Simulation summary

rhombohedral CrRbS<sub>2</sub> in #160, (10-10) plane strained biaxially by +2% | HSE06 | lowest q = 0 optical phonon frequency ν<sub>opt</sub> (minus sign if imaginary) 74.79 cm^-1
rhombohedral ScSbCr<sub>2</sub>O<sub>6</sub> in #146 | PET-OMat-S (machine-learned potential) (remark: not the ground state) | lowest q = 0 optical phonon frequency ν<sub>opt</sub> (minus sign if imaginary) 123.9 cm^-1
Cu3Au-type Ir<sub>3</sub>Ta | LDA | lowest q = 0 optical phonon frequency ν<sub>opt</sub> (minus sign if imaginary) 131.1 cm^-1
rhombohedral SnGa<sub>2</sub>SiSe<sub>2</sub> in #160 | rVV10 | lowest q = 0 optical phonon frequency ν<sub>opt</sub> (minus sign if imaginary) 41.95 cm^-1
ilmenite-type lithium niobate | PBEsol | lowest q = 0 optical phonon frequency ν<sub>opt</sub> (minus sign if imaginary) 168.2 cm^-1
MgCdSi2As4 in I-4, -2.4% uniaxial strain along [110] | r²SCAN | lowest q = 0 optical phonon frequency ν<sub>opt</sub> (minus sign if imaginary) 63.66 cm^-1 | average electronic part of the relative permittivity 9.918 | orientationally averaged refractive index in the long-wavelength limit 3.149
monoclinic N<sub>2</sub>S<sub>3</sub>O in #9, pressure: 8 GPa | HSE06+D3(BJ) | lowest q = 0 optical phonon frequency ν<sub>opt</sub> (minus sign if imaginary) 94.46 cm^-1
NbCo2Sn in Fm-3m | MACE-MPA-0 (machine-learned potential) | lowest q = 0 optical phonon frequency ν<sub>opt</sub> (minus sign if imaginary) 88.80 cm^-1